Computed values

## trigonal VWS3Se (P3m1)
r²SCAN+D3(BJ) results
net magnetic moment μ: 0.16 μB per atom

## NiAs-type PtSn (P63/mmc), +1.5% biaxial strain in the (0001) plane
DFT-r2SCAN results
remark: without LO-TO splitting
highest optical phonon frequency at Γ: 190 cm⁻¹

## trigonal PbCd2STe2 (P3m1)
DFT (LDA) results
remark: without LO-TO splitting
highest optical phonon frequency at Γ: 243 cm⁻¹

## tetragonal YZr2N3 (I4/mmm)
rev-vdW-DF2 results
cell volume per atom: 12.7 A^3/atom